Simulation summary

Formula  Symmetry  Case  Functional  Result
CaSn2S5  Pmmn  sheet, 2 layers  HSE06+D3(BJ)  mean electron effective mass 0.29 electron masses
V<sub>2</sub>HfB<sub>6</sub>  P-31m, #162  Al-on-B substitution, sublattice concentration 1/18  r²SCAN  substitution energy 4.01 eV